Simulation summary

| compound | space group | case | theory | remark | formation enthalpy [eV atom⁻¹] |
|---|---|---|---|---|---|
| Hf3Pd2Ni2P4 | Pm | - | DFT (PBEsol) | - | -1.04 |
| Au3PSSe3 | Cm | - | hybrid DFT (HSE06) | doubtful: it relaxed to a cell whose proportions differ from the given one's by over 8% | -0.02 |
| MoW6Al | R-3m | - | hybrid DFT (HSE06) | - | 0.04 |
| ScTa2Ga4 | I4/mmm | - | rev-vdW-DF2 | doubtful: it includes the strain energy of another functional's geometry | -0.35 |
| Na2ScTiO4 | P2/m | - | SevenNet-0 (machine-learned potential) | - | -2.65 |
| La2AlInO6 | R-3 | - | SevenNet-0 (machine-learned potential) | - | -2.90 |
| PdNi3Au3In3 | P3m1 | - | PET-OMat-S (machine-learned potential) | - | -0.14 |
| Ti2Al | Cmcm | - | WC | - | -0.31 |
| kravtsovite (PdAg2S) | - | - | DFT (PBEsol) | - | -0.15 |
| Ca2AgBiTe4 | P2/m | - | DFT (PBEsol) | - | -0.78 |
| Sn2SSe3 | C2/m | C2/m order with 39% unlike pairs | optB88-vdW | doubtful: it includes the strain energy of another functional's geometry | -0.23 |
| Zn2Ga2N2SO | Pm | - | DFT (PBEsol) | - | -0.71 |